{"formula": "MgCdSTe", "sg": "P3m1", "case": "+3% biaxial strain in the (0001) plane", "xc": "PBE", "energy relative to the unstrained cell [meV/atom]": 10.58, "mean in-plane stress, positive in tension [GPa]": 1.921}
{"formula": "Cd2MgTe4Zn", "sg": "I-4", "xc": "PET-OMAD-S+D3(BJ) (machine-learned potential)", "remark": "without LO-TO splitting", "top optical phonon [cm⁻¹]": 271}